SnHf2Sr3O9 (P4/mmm, #123) by DFT (PBEsol) → density 7.165 g/cm³, average nearest-neighbor distance ⟨dNN⟩ 2.206 Å, cell length a 4.092 Å, c lattice constant 12.21 Å, average distance from the Hf site to its 6 nearest neighbors 2.045 Å
Au2SO4 (Fddd) by PBE+D3(BJ) → density 7.066 g/cm³, cell length a 4.992 Å
CrCsI3 (P6_3/mmc, #194) by DFT (PBEsol) → density 5.088 g/cm³, average nearest-neighbor distance ⟨dNN⟩ 3.053 Å, cell length a 7.975 Å, c lattice constant 6.703 Å, mean radius of the first coordination shell around the iodine site 2.819 Å [experiment: a = 8.107, c = 6.917 Å (α, single crystal, X-ray diffraction)]
HfVN2 (Imm2) by DFT (PBEsol) → density 10.52 g/cm³, average nearest-neighbor distance ⟨dNN⟩ 2.130 Å, cell length a 2.911 Å, unit-cell parameter b 5.529 Å, c lattice constant 5.049 Å, average distance from the Hf site to its 6 nearest neighbors 2.191 Å
NiV3Si4 (R3, #146) by DFT (PBEsol) → density 5.382 g/cm³, average nearest-neighbor distance ⟨dNN⟩ 2.376 Å, cell length a 6.566 Å, c lattice constant 8.029 Å, average distance from the V site to its 13 nearest neighbors 2.655 Å
ordered Sr0.5Ca0.5O (P4/mmm, #123) by DFT (r2SCAN) → density 4.253 g/cm³, average nearest-neighbor distance ⟨dNN⟩ 2.497 Å, cell length a 3.534 Å, c lattice constant 4.993 Å, average distance from the O site to its 6 nearest neighbors 2.498 Å
TlAuGe (P6_3mc, #186) by DFT (PBEsol) → density 11.98 g/cm³, average nearest-neighbor distance ⟨dNN⟩ 2.711 Å, cell length a 3.561 Å, c lattice constant 11.97 Å, average distance from the Au site to its 9 nearest neighbors 3.038 Å
GaAlS3 (Cm) by DFT (PBEsol) → density 3.413 g/cm³, average nearest-neighbor distance ⟨dNN⟩ 2.293 Å, cell length a 15.29 Å, unit-cell parameter b 3.611 Å, c lattice constant 6.975 Å, β angle of the conventional unit cell 103.0 deg